## GaAgSc₂ (P4/mmm, No. 123), (110) facet, film thickness 9.3 Å
GGA-PBEsol results
electron work function: 3.8 eV

## indium antimonide (InSb) (P3m1, No. 156), substitutional germanium impurity at the antimony site, sublattice concentration 1/18
r²SCAN results
theoretical E_LUMO − E_HOMO: 0.000 eV